Calculated properties

double perovskite Cl6Cs2NaSc (space group Fm-3m, cubic)
functional: r2SCAN+rVV10
shear modulus: 16 GPa
Young's modulus: 39 GPa

ZrMn6Sn6 (space group P6/mmm), (0001) surface
functional: RPBE
work function: 4.5 eV

diamond (C), Cd substitutional (Cd_C)
functional: r2SCAN, against HSE06's band edges
defect's donor level, below the conduction-band bottom: 3.51 eV
defect's acceptor level, above the valence-band top: 2.71 eV
defect's deepest level, from the nearer band edge: 2.60 eV

Ca3Mo2O7 (space group Cmc21, orthorhombic), (100) face
functional: DFT (r2SCAN)
ionization energy: 2.1 eV

AuBa8Sb5 (space group I-4, tetragonal)
functional: r2SCAN+rVV10
shear modulus: 17 GPa
Young's modulus: 43 GPa

Ag16Al15SbSe24Te8 (space group P1, triclinic)
functional: HSEsol
net magnetic moment: 0.0 μB/atom

La2Pd4GaGe3 (space group P4mm), (103) surface
functional: DFT (r2SCAN)
surface energy: 1.0 J/m2

Bi16Gd15O48Sc (space group R3, rhombohedral)
functional: DFT (r2SCAN)
remark: the magnetic order is undecided
net magnetic moment: 0.1 μB/atom

MgNi (space group Pm-3m, cubic)
functional: DFT (r2SCAN)
root-mean-square Fermi velocity: 8.30 10⁵ m/s
plasma frequency along a: 6.26 eV
plasma frequency along b: 6.26 eV
plasma frequency along c: 6.26 eV

Sr2AgO3 (space group Immm)
functional: DFT (r2SCAN)
volume: 16 Å³/atom

red P2Zn
functional: DFT (r2SCAN)
density: 3.59 g/cm³
energy above competing phases: -122 meV/atom
cohesive energy: 3.08 eV/atom
observed: density = 3.51 g/cm³ (tetragonal)

NaCl-type SnTe
functional: r2SCAN+rVV10
density: 6.46 g/cm³
energy above competing phases: -39 meV/atom
cohesive energy: 3.27 eV/atom
observed: density = 6.445 g/cm³ (β, cubic), cohesive energy = 568 kJ/mol, or 2.94 eV per atom (heats of formation)

Ba7MnNb4O24V4 (space group C2, monoclinic)
functional: hybrid DFT (HSE06)
formation energy: -2.9 eV/atom

Ag7CuNb4O24Ta4 (space group I4mm, tetragonal)
functional: hybrid DFT (HSE06)
net magnetic moment: 0.0 μB/atom

InSeY2 (space group P63/mmc, hexagonal), (10-10) face
functional: RPBE
remark: on (10−10), next to Y
barrier to splitting gaseous NH3 in RPBE: 0.16 eV
barrier to splitting adsorbed NH3 in RPBE: 0.90 eV
transition-state energy for splitting NH3 in RPBE: 0.165 eV

CuZr (space group Cm, monoclinic)
functional: r2SCAN+rVV10
density: 7.48 g/cm³
energy above competing phases: 22 meV/atom
cohesive energy: 5.20 eV/atom
states at Fermi level: 0.88 per eV per atom
observed: CuZr (amorphous): density = 7.3 g/cm³ (metallic glass)